Simulation summary

| Formula | Symmetry | Functional | Result |
|---|---|---|---|
| KEuMnO3 | Cmcm, no. 63 | r2SCAN+U | electron effective mass mn* (density of states) 12 m₀; electron effective density of states (Nc) at 300 K 1.1e+21 cm^-3; energy of the next same-spin conduction band above the lowest conduction band 0.00 eV; effective mass (holes) 7.1 m₀; hole DOS effective mass 8.8 m₀; effective DOS Nv (T = 300 K) 6.6e+20 cm^-3 |
| Rh2PtSn4 | R-3m, no. 166 | r²SCAN | L* 74; color coordinate a* 2; CIELAB yellow-blue coordinate b* -2; CIELAB chroma 3 |